{"formula": "Ta2Mn2Fe", "sg": "I4/mmm", "xc": "r²SCAN", "volume per atom [Å³/atom]": 15.0}
{"formula": "ThTi2N4", "sg": "Pnma", "xc": "r²SCAN", "volume per atom [Å³/atom]": 13.8}